{"formula": "KMnFeF6", "sg": "Pmmm", "xc": "r2SCAN+rVV10", "net magnetic moment [μB per atom]": 0.0}
{"formula": "HgCsSb", "sg": "P6_3/mmc", "xc": "HSEsol", "net magnetic moment [μB per atom]": 0.0}